DFT results

r²SCAN+rVV10 run on a free-standing (110) film of 6 cation layers cut from tetragonal (P42/nmc) Hf0.5Zr0.5O2, indexed on a 3.6 × 3.6 × 5.2 Å cell, Hf and Zr in alternate planes, bare (remark: not checked against measurements) finished: energy of the crystal that it was cut from relative to the bulk monoclinic (P21/c) phase = 94.9 meV per cation
r²SCAN+rVV10 run on a free-standing (111) film of 8 cation layers cut from non-polar orthorhombic (Pbcn) ZrO2, indexed on a 5.0 × 5.6 × 5.2 Å cell, bare (remark: not checked against measurements) finished: energy of the crystal that it was cut from relative to the bulk monoclinic (P21/c) phase = 142.5 meV per cation
r²SCAN+rVV10 run on unsupported (101) nanosheet comprising 6 cationic layers of t-HfO₂ (P42/nmc), indexing cell: 3.6 × 3.6 × 5.2 Å, supercell: 1×2, surfaces: bare (remark: not checked against measurements) finished: energy of the crystal that it was cut from relative to the bulk monoclinic (P21/c) phase = 127.8 meV per cation